Formula	Symmetry	Case	Theory	Remark	Optical reflectance for 589 nm light [%]	n at 589 nm	k at 589 nm	n at 193 nm	k at 193 nm
Pb2FeTaO6	No. 123	-2.4% isotropic strain within the (110) plane	OFR2	not the ground state	23.07	2.829	0.221	1.998	1.883